rev-vdW-DF2 run on H2 adsorbed on Rh(111) precovered with 1.9 hfac per nm², 1.57 nm² cell, hfac: hexafluoroacetylacetonate finished: d_min(H–Rh), adsorbate H to surface Rh = 1.69 angstrom, H–H bond length in the adsorbate = 0.92 angstrom